Relaxed structures from a DFT study of gaseous V(NtBu)I3; name: (tert-butylimido)triiodovanadium

They can include metastable forms and fragments. An ion may have rearranged or come apart. Learned potentials proposed many of the starting structures.

The neutral form of V(NtBu)I3 (4 C, 9 H, 3 I, 1 N and 1 V atoms, singlet), relaxed in ωB97X-D3(BJ):
18
pbc="F F F"
V 1.823 1.588 -0.716
C 0.195 -1.732 -0.014
C -0.359 -0.311 0.141
C -1.561 -0.07 -0.78
C -0.695 0.009 1.602
N 0.687 0.605 -0.27
H -0.571 -2.461 0.29
H 1.086 -1.872 0.615
H 0.475 -1.927 -1.06
H -1.289 -0.255 -1.83
H -1.916 0.968 -0.692
H -2.381 -0.749 -0.502
H -1.044 1.047 1.702
H -1.489 -0.668 1.955
H 0.191 -0.122 2.241
I 2.26 3.003 1.278
I 0.861 2.832 -2.639
I 3.728 0.115 -1.323

The cation of V(NtBu)I3 (4 C, 9 H, 3 I, 1 N and 1 V atoms, charge +1, doublet), relaxed in ωB97X-D3(BJ):
18
pbc="F F F"
V 1.903 1.425 -0.76
C 0.178 -1.796 0.051
C -0.362 -0.365 0.14
C -1.534 -0.13 -0.821
C -0.716 0.031 1.579
N 0.714 0.527 -0.287
H -0.612 -2.495 0.363
H 1.045 -1.933 0.714
H 0.474 -2.043 -0.979
H -1.252 -0.379 -1.855
H -1.874 0.916 -0.782
H -2.372 -0.778 -0.525
H -1.053 1.077 1.63
H -1.532 -0.614 1.935
H 0.147 -0.102 2.249
I 2.216 3.273 0.946
I 0.949 3.408 -2.02
I 3.68 -0.023 -1.575

The anion of V(NtBu)I3 (4 C, 9 H, 3 I, 1 N and 1 V atoms, charge -1, doublet), relaxed in ωB97X-D3(BJ):
18
pbc="F F F"
V -1.425 1.963 0.69
C -0.64 -1.679 -0.548
C 0.191 -0.451 -0.149
C 1.091 -0.766 1.054
C 1.026 0.054 -1.334
N -0.717 0.6 0.236
H 0.019 -2.509 -0.851
H -1.307 -1.43 -1.388
H -1.262 -2.01 0.299
H 1.813 -1.561 0.801
H 0.481 -1.095 1.91
H 1.642 0.138 1.356
H 1.579 0.959 -1.043
H 0.368 0.314 -2.178
H 1.742 -0.719 -1.662
I -2.607 3.088 -1.348
I 0.675 3.433 1.187
I -2.669 1.673 2.967

The neutral form of V(NtBu)I2 (4 C, 9 H, 2 I, 1 N and 1 V atoms, doublet), relaxed in ωB97X-D3(BJ):
17
pbc="F F F"
V -2.392 1.22 -0.24
C 0.095 -1.447 0.836
C 0.306 -0.152 0.042
C 1.252 0.805 0.779
C 0.813 -0.444 -1.376
N -0.979 0.508 -0.08
H -0.304 -1.227 1.837
H 1.052 -1.98 0.947
H -0.618 -2.106 0.318
H 2.246 0.342 0.884
H 1.361 1.747 0.221
H 0.867 1.034 1.783
H 0.916 0.49 -1.949
H 0.114 -1.106 -1.908
H 1.795 -0.939 -1.328
I -2.25 3.4 -1.5
I -4.273 -0.146 0.736

The cation of V(NtBu)I2 (4 C, 9 H, 2 I, 1 N and 1 V atoms, charge +1, singlet), relaxed in ωB97X-D3(BJ):
17
pbc="F F F"
V -2.273 1.041 -1.072
C -0.115 -1.405 0.706
C 0.307 -0.149 -0.063
C 0.87 0.935 0.862
C 1.266 -0.475 -1.216
N -0.902 0.402 -0.678
H -0.833 -1.16 1.503
H 0.777 -1.849 1.171
H -0.564 -2.152 0.035
H 1.791 0.555 1.328
H 1.117 1.848 0.302
H 0.156 1.185 1.661
H 1.525 0.429 -1.785
H 0.83 -1.222 -1.897
H 2.191 -0.894 -0.794
I -2.216 3.251 -0.09
I -3.927 -0.34 0.028

The anion of V(NtBu)I2 (4 C, 9 H, 2 I, 1 N and 1 V atoms, charge -1, triplet), relaxed in ωB97X-D3(BJ):
17
pbc="F F F"
V -2.43 1.212 -0.268
C 0.144 -1.446 0.855
C 0.319 -0.158 0.033
C 1.283 0.8 0.754
C 0.871 -0.497 -1.363
N -0.958 0.481 -0.11
H -0.268 -1.206 1.847
H 1.106 -1.973 0.985
H -0.567 -2.12 0.351
H 2.283 0.346 0.878
H 1.385 1.734 0.18
H 0.885 1.055 1.749
H 0.971 0.422 -1.961
H 0.175 -1.17 -1.888
H 1.858 -0.989 -1.296
I -2.518 3.605 -1.394
I -4.54 -0.097 0.647
